{"compound": "MoReSe4", "space_group": "Pmmn", "system": "sheet, 4 layers", "method": "MS-PBEl", "work function [eV]": 4.13}
{"compound": "Au₂InSn₃", "space_group": "P6̄m2", "system": "neutral Au vacancy (next to 2 Au and 6 Sn), 36 atoms/cell", "method": "r2SCAN", "density of states within about 0.4 eV of the Fermi level [states/eV per atom]": 0.436}